crystal & symmetry & case & functional & result \\
\hline
HfMoN2 & Pnma & ion: Li, by: interstitial, directions: 1 & a search for hops corrected in HSE06 (with a learned potential, which alone relaxed some or all structures) & HSE06 migration barrier of interstitial Li along the lowest-energy path 0.899 eV \\
BiIn2GaS6 & P21/m & - & r2SCAN+rVV10 & density 5.00 g/cm3; decomposition energy ΔE_d (compound minus competing phases) -3 meV atom⁻¹; E_coh per atom 3.63 eV atom⁻¹ \\
V4GaC3 & P6_3/mmc & hydrogen interstitial (H_i) & r2SCAN & binding energy of a single interstitial H atom -0.75 eV; lattice volume expansion due to a single hydrogen interstitial 3.2 Å³; change in total magnetization of the cell upon insertion of one H atom 0.00 μ_B \\
Ag2CdSiTe2Se2 & C2 & - & HSE06+D3 & magnetization M 0.00 Bohr magnetons per atom \\
HfNi6Si4 & R-3m & (10-17) facet, ISPIN = 1 & PBEsol & surface energy σ 2.05 J/m2 \\
Fe4Pt & I4/m & - & r2SCAN & magnetization M 2.39 Bohr magnetons per atom \\
V2SiO5 & P-1 & - & r2SCANh & volume 10.3 Å^3/atom \\
V5C2 & P-1 & ISPIN = 1 & r2SCAN & density 5.86 g/cm3; E_coh per atom 5.93 eV atom⁻¹; density of states at the Fermi level 0.58 per eV per atom \\
SrCd2As2 & P-3m1 & - & an optimally tuned hybrid (PBE-based, with a spin-orbit correction) & theoretical band gap indirectness (E_dir − E_g) from the optimally tuned hybrid 0.00 eV \\
Ta8Rh & R-3 & (11-20) facet & r2SCAN & surface energy σ 2.85 J/m2 \\
MnRh4 & I4/m & - & r2SCAN, from the Fermi surface & mean intraband plasma frequency 3.82 eV \\
Ti5In2 & P2_1/m & - & r2SCAN & largest site-resolved magnetic moment 1.19 μ_B; magnetization 0.00 T; absolute spin polarisation at the Fermi level 0.00 % \\
Ti4NbIn3 & I4/mmm & - & r2SCAN & volume 18.4 Å^3/atom \\
FeB2 (iron diboride) & Pnma & (100) facet & the study of adsorption in HSE06 (starting from r2SCAN's structures) & O adsorption energy (HSE06) -0.48 eV; S adsorption energy (HSE06) -1.89 eV; HSE06 adsorption energy of O relative to that of S 1.40 eV \\
Zn8Ge8Te7SeO48 & P312 & - & r2SCANh & enthalpy of formation -1.41 eV atom⁻¹ \\
CuHgInTe3 & C222_1 & - & r2SCAN & density 6.60 g/cm3; decomposition energy ΔE_d (compound minus competing phases) 2 meV atom⁻¹; E_coh per atom 2.57 eV atom⁻¹ \\
Y3Pd & Pnma & - & r2SCAN+rVV10 & modulus of rigidity 19 GPa; Young's modulus 51 GPa \\
CuAu-ordered Ga0.5Al0.5As & P-4m2 & - & the study of doping limits (r2SCAN, against HSE06's band edges) & E_C − E_F at the n-type doping limit -0.28 eV; p-type Fermi-level pinning energy above the valence-band maximum -0.49 eV \\
Pd8SnSe15O40 & P1 & - & HSE06+D3 & bandgap calculated with spin–orbit coupling (SOC) 2.54 eV; density 5.17 g/cm3; decomposition energy ΔE_d (compound minus competing phases) 50 meV atom⁻¹ \\
K2TeSe2 & Cmc2_1 & - & a learned potential, on slabs that it relaxed and DFT didn't & average surface energy of the equilibrium crystal shape from slabs relaxed with a machine-learned potential rather than DFT 0.29 J/m2; area fraction of the dominant facet family in the Wulff shape (MLIP-relaxed slabs, no DFT relaxation) 33 %; flatness of the equilibrium crystal shape from slabs relaxed with a machine-learning potential rather than DFT 1.01; equilibrium crystal shape (ECS) elongation from MLFF-relaxed slabs without DFT relaxation 1.01; ECS sphericity from MLFF-relaxed slabs without DFT relaxation 0.94 \\
Li2ZrTeO6 & R3 & - & r2SCAN+rVV10 & magnetization M 0.00 Bohr magnetons per atom \\
PrZnSbO & P4/nmm & - & r2SCAN+rVV10 & enthalpy of formation -1.86 eV atom⁻¹ \\
Zn3TeSe2 & Cc & interstitial P & the study of a defect in HSE06 (with r2SCAN+rVV10's lattice and size correction) & HSE06 donor ionization energy 1.17 eV; defect acceptor ionization energy E_A − E_V calculated with HSE06 1.43 eV; HSE06 depth of the defect's deepest level from the nearer band edge 1.10 eV \\
Ra2IrO5 & Pnma & - & r2SCAN+rVV10 & density 9.57 g/cm3; decomposition energy ΔE_d (compound minus competing phases) -23 meV atom⁻¹; E_coh per atom 5.19 eV atom⁻¹ \\